First-principles data

Compound & Symmetry & System & Theory & Remark & Result \\
\hline
Ti3Pd5 & P4/mmm & -2.4% uniaxial strain along [100] & SOGGA & - & D(E) averaged from about 0.2 eV below to about 0.2 eV above E$_F$ 0.698 states/eV per atom; total energy per atom referenced to zero strain 1.091 meV per atom; uniaxial stress (tension positive) -0.463 GPa \\
trigonal RhNiCuAl$_2$ & #156 & at 3 GPa & r2SCAN meta-GGA & - & D(E) averaged from about 0.2 eV below to about 0.2 eV above E$_F$ 0.452 states/eV per atom \\
orthorhombic Pt$_3$Cu$_3$Ga$_2$ & #47 & on the lattice of Ag3Cu3Ga2 & DFT (PBEsol) & - & D(E) averaged from about 0.2 eV below to about 0.2 eV above E$_F$ 0.271 states/eV per atom; Hill-averaged shear modulus G$_H$ 51.83 GPa; E$_{Hill}$ 138.8 GPa; Poisson's ratio from the Hill-averaged bulk and shear moduli 0.339; polycrystalline longitudinal elastic wave velocity v$_l$ 3.999 km/s; isotropic aggregate V$_S$ 1.973 km/s \\
tetragonal TaTiN & #129 & - & OFR2 & - & D(E) averaged from about 0.2 eV below to about 0.2 eV above E$_F$ 0.857 states/eV per atom \\
orthorhombic Lu$_3$In$_5$ & #65 & - & DFT (PBEsol) & - & D(E) averaged from about 0.2 eV below to about 0.2 eV above E$_F$ 0.491 states/eV per atom; Hill-averaged shear modulus G$_H$ 34.04 GPa; E$_{Hill}$ 87.11 GPa; Poisson's ratio from the Hill-averaged bulk and shear moduli 0.280; polycrystalline longitudinal elastic wave velocity v$_l$ 3.388 km/s; isotropic aggregate V$_S$ 1.875 km/s \\
tetragonal HfFeNi$_6$ & #123 & +1% uniaxial strain along [001] & DFT (PBEsol) & - & D(E) averaged from about 0.2 eV below to about 0.2 eV above E$_F$ 0.567 states/eV per atom; spin polarisation of the electronic states near the Fermi level -36.69 %; maximum atom-resolved spin moment 3.030 Bohr magnetons; total energy per atom referenced to zero strain 0.567 meV per atom; uniaxial stress (tension positive) 1.673 GPa \\
Ba2NiO2F2 & I4/mmm & - & optB88-vdW & - & D(E) averaged from about 0.2 eV below to about 0.2 eV above E$_F$ 0.479 states/eV per atom; spin polarisation of the electronic states near the Fermi level -77.99 %; maximum atom-resolved spin moment 0.877 Bohr magnetons \\
rhombohedral In$_2$PbFeCl$_6$ & #148 & -2.4% uniaxial strain along [11-20] & DFT (PBEsol) & doubtful & D(E) averaged from about 0.2 eV below to about 0.2 eV above E$_F$ 0.752 states/eV per atom \\
trigonal NiCu & #156 & - & rSCAN & - & D(E) averaged from about 0.2 eV below to about 0.2 eV above E$_F$ 0.955 states/eV per atom; average v$_F$ 3.081 10⁵ m/s; spin polarisation of the electronic states near the Fermi level -66.71 %; maximum atom-resolved spin moment 0.665 Bohr magnetons \\
hexagonal YPt$_2$Sn & #194 & +3% uniaxial strain along [1-100] & r2SCAN meta-GGA & - & D(E) averaged from about 0.2 eV below to about 0.2 eV above E$_F$ 0.428 states/eV per atom; total energy per atom referenced to zero strain 8.087 meV per atom; uniaxial stress (tension positive) 4.126 GPa \\
La4AsPTe2 & Pmm2 & -1% biaxial strain in the (001) plane & r2SCAN meta-GGA & - & D(E) averaged from about 0.2 eV below to about 0.2 eV above E$_F$ 0.348 states/eV per atom; total energy per atom referenced to zero strain 2.309 meV per atom; average of the two in-plane principal stresses (tension taken as positive) -1.225 GPa \\
tetragonal VPt$_3$Zn$_2$ & #123 & +1.6% biaxial strain in the (001) plane & DFT (PBEsol) & - & D(E) averaged from about 0.2 eV below to about 0.2 eV above E$_F$ 0.534 states/eV per atom; total energy per atom referenced to zero strain 6.111 meV per atom; average of the two in-plane principal stresses (tension taken as positive) 4.298 GPa \\
tetragonal TaRu$_4$Al$_3$ & #123 & - & LAK & - & D(E) averaged from about 0.2 eV below to about 0.2 eV above E$_F$ 0.471 states/eV per atom \\
rhombohedral TaV$_2$MoO$_6$ & #146 & +1.6% biaxial strain in the (0001) plane & MS2 & - & D(E) averaged from about 0.2 eV below to about 0.2 eV above E$_F$ 0.638 states/eV per atom; spin polarisation of the electronic states near the Fermi level 16.12 %; maximum atom-resolved spin moment 1.872 Bohr magnetons \\
tetragonal Sc$_2$Cd & #139 & - & vdW-DF3-opt2 & - & D(E) averaged from about 0.2 eV below to about 0.2 eV above E$_F$ 1.609 states/eV per atom; average v$_F$ 2.356 10⁵ m/s \\
tetragonal ordered W$_{0.5}$Mo$_{0.5}$Pd$_2$ & #123 & - & r2SCAN meta-GGA & - & D(E) averaged from about 0.2 eV below to about 0.2 eV above E$_F$ 0.719 states/eV per atom \\
Co2Ga3 & P-3m1 & - & rev-vdW-DF2 & - & D(E) averaged from about 0.2 eV below to about 0.2 eV above E$_F$ 0.830 states/eV per atom \\
monoclinic Ta$_2$Nb$_7$ & #12 & at 2 GPa & r2SCAN meta-GGA & - & D(E) averaged from about 0.2 eV below to about 0.2 eV above E$_F$ 1.362 states/eV per atom \\
tetragonal InAu$_2$Sb & #123 & +0.5% uniaxial strain along [100] & DFT-LDA & - & D(E) averaged from about 0.2 eV below to about 0.2 eV above E$_F$ 0.382 states/eV per atom; average v$_F$ 10.88 10⁵ m/s \\
trigonal Ta$_2$CN & #156 & - & revTPSS & - & D(E) averaged from about 0.2 eV below to about 0.2 eV above E$_F$ 0.593 states/eV per atom; average v$_F$ 3.615 10⁵ m/s \\
trigonal Ir$_2$Ni & #164 & +1.5% biaxial strain in the (11-20) plane, other dimensions held & r2SCAN+rVV10 & - & D(E) averaged from about 0.2 eV below to about 0.2 eV above E$_F$ 1.221 states/eV per atom; average v$_F$ 4.136 10⁵ m/s; total energy per atom referenced to zero strain 13.90 meV per atom; average of the two in-plane principal stresses (tension taken as positive) 10.97 GPa \\
ε-NbN & #194 & at 1.5 GPa, started as P63/mmc & rSCAN & - & D(E) averaged from about 0.2 eV below to about 0.2 eV above E$_F$ 0.556 states/eV per atom \\
tetragonal Ti$_2$Co & #140 & - & SCAN & - & D(E) averaged from about 0.2 eV below to about 0.2 eV above E$_F$ 1.161 states/eV per atom \\
gamma-MoC & - & -2% uniaxial strain along [1-100] & r2SCAN meta-GGA & - & D(E) averaged from about 0.2 eV below to about 0.2 eV above E$_F$ 0.194 states/eV per atom; average v$_F$ 5.805 10⁵ m/s; total energy per atom referenced to zero strain 7.744 meV per atom; uniaxial stress (tension positive) -12.04 GPa \\